Computed values

With HISS, we obtain for an AgIn2SbTe2(110) slab [Cmc21, no. 36] (13.7 Å thick layer) (remark: doubtful: it includes the strain energy of another functional's geometry) a surface energy of 0.2 J m-2.
Calculations on a Sr2CN2F2(11-20) slab [P-3m1, no. 164] (10.0 Å thick layer) with PET-MAD-S 1.6 (machine-learned potential) yield a surface energy of 0.6 J m-2.